Calculated properties

[r²SCAN+rVV10 with HSE06 band edges] Ba2TiS4 (P21/m), N on S's site, site 4f at -0.01 0.01 0.72: unpaired electrons (charge +2) = 1, unpaired electrons (charge +1) = 0.00, unpaired electrons (charge -1) = 0.00